| Formula | Space group | Case | experiment | Theory | Remark | Calculated band-gap energy [eV] |
|---|---|---|---|---|---|---|
| GeSb2Se4 | R-3m, No. 166 | - | - | PBE0 | - | 1.0 |
| NbVFe | Imma | +2.4% biaxial strain in the (010) plane | - | DFT-r2SCAN | doubtful | 0.0 |
| Na2AgI3 | Immm | - | - | DFT-HSE06 | - | 3.3 |
| RbN3 | P4/mmm, No. 123 | cell parameters taken from KN3 | - | SCAN | - | 4.3 |
| NaLiAg2Sr2S4 | Cm, No. 8 | - | - | DFT-r2SCAN | - | 2.0 |
| InGa2BSb4 | Pm, No. 6 | +2% (001) biaxial strain | - | DFT-r2SCAN | - | 0.0 |
| ScTe | P63/mmc | +0.8% biaxial strain in the (0001) plane | - | DFT-HSE06 | - | 0.0 |
| B27 TiSi | - | - | band gap = 0 eV (metallic, no gap) | TM | - | 0.0 |